First-principles data

TiN [Fm-3m], under a constant hydrostatic pressure of 4 GPa, in tension along [100], other stresses relaxed, stress and strain counted from the hydrostatic state | DFT-r2SCAN | enthalpy per atom at 1% tensile strain relative to zero strain 1.8 meV atom⁻¹ | enthalpy per atom at 2.5% tensile strain relative to zero strain 10.3 meV atom⁻¹ | enthalpy per atom at 5% tensile strain relative to zero strain 37.0 meV atom⁻¹ | enthalpy per atom at 7.5% tensile strain relative to zero strain 75.5 meV atom⁻¹
tantalum nitride [P-6m2, #187], WC structure, sheared on (0001) along [1-100] with a constant superimposed hydrostatic tensile stress of 2 GPa, otherwise relaxed, stress and strain measured from the prestressed state | DFT-r2SCAN | ΔH_strain at 1.4% shear strain 1.6 meV atom⁻¹ | ΔH_strain at 3.5% shear strain 10.1 meV atom⁻¹ | ΔH_strain at 7% shear strain 40.0 meV atom⁻¹ | ΔH_strain at 10.5% shear strain 87.4 meV atom⁻¹ | ΔH_strain at 12.2% shear strain 116.3 meV atom⁻¹ | ΔH_strain at 14% shear strain 147.6 meV atom⁻¹
copper [Fm-3m, #225], relaxed [100] tensile loading at a fixed hydrostatic pressure of −2 GPa, stress and strain measured from equilibrium at that pressure | DFT-r2SCAN (remark: past the first instability in r2SCAN) | enthalpy per atom at 37.5% tensile strain relative to zero strain 401.1 meV atom⁻¹ | enthalpy per atom at 40% tensile strain relative to zero strain 441.7 meV atom⁻¹ | enthalpy per atom at 42.5% tensile strain relative to zero strain 481.6 meV atom⁻¹
indium phosphide [F-43m, #216], stretched along [100] with all other stress components relaxed to a constant 8 GPa hydrostatic pressure, stress and strain in excess of their hydrostatic values | DFT-r2SCAN | enthalpy per atom at 15% tensile strain relative to zero strain 113.0 meV atom⁻¹ | enthalpy per atom at 17.5% tensile strain relative to zero strain 156.9 meV atom⁻¹